First-principles data

orthorhombic Pt3CuAl4 in Pmmm by r2SCAN meta-GGA → volume per atom 14 A^3/atom
Hf4PtSe6Te4 in P3m1 by rev-vdW-DF2 → volume per atom 26 A^3/atom
tetragonal MgCoMn2B in P4/mmm by r2SCAN meta-GGA → heat of formation -0.1 eV per atom
cubic MgNbRuAl in F-43m by N12 → νH 0.318, isotropic aggregate VP 6.042 km/s, transverse wave speed cT in a polycrystalline solid 3.120 km/s, ΘD (elastic) 418.3 K
Zn4SeSTe2 in Aem2 by PET-MAD-S 1.6+D3(BJ) (machine-learned potential) → polycrystalline shear modulus in the Voigt-Reuss-Hill approximation 27.79 GPa, VRH Young's modulus 71.93 GPa, νH 0.294, isotropic aggregate VP 4.200 km/s, transverse wave speed cT in a polycrystalline solid 2.268 km/s, ΘD (elastic) 260.9 K
CdZrSi2O7 in C2 by MS2 → mh* (harmonic average over directions) 2.091 m0
trigonal Ag4Ga4Se7Te in P3m1 by rev-vdW-DF2 → volume per atom 26 A^3/atom
cubic GaSb in Pa-3 by r2SCAN meta-GGA → DOS near EF (about ±0.4 eV) 0.135 states/eV per atom, polycrystalline shear modulus in the Voigt-Reuss-Hill approximation 35.48 GPa, VRH Young's modulus 86.71 GPa, C11 96.78 GPa, C12 29.58 GPa, C44 36.79 GPa [lab value: GaSb (cubic, F-43m): Young's modulus = 76 GPa (298 K); GaSb (zincblende, F-43m): shear modulus = 35.4 GPa (isotropic polycrystal average)]
MnIrCoAl in P4/nmm, +0.8% uniaxial strain along [001] by rVV10 → DOS near EF (about ±0.2 eV) 0.686 states/eV per atom, spin polarization near the Fermi level 83.05 %, maximum local spin moment 3.042 μ_B, magnetocrystalline anisotropy K per atom (K > 0 for an easy axis) 0.221 meV atom⁻¹, volumetric magnetocrystalline anisotropy Kmc (positive for easy axis, negative for easy plane) 2.690 MJ/m³, μ_orb of the most magnetic element 0.063 μ_B
rhombohedral BiSbTe3 in R3m by GGA-PBEsol (remark: doubtful: it relaxed to a cell whose proportions differ from the given one's by over 8%) → heat of formation 0.0 eV per atom
orthorhombic Cr5Ni in Cmmm by PET-OMat-S (machine-learned potential) (remark: without LO-TO splitting) → highest phonon wavenumber at q = 0 (without LO–TO splitting) 302 cm-1
MoFeIr2 in Pmmm by PBEsol+DMFT (remark: not the ground state) → maximum long-time d-shell magnetic moment in the paramagnetic phase 2.023 μ_B, highest instantaneous on-site magnetic moment of the d electrons 2.489 μ_B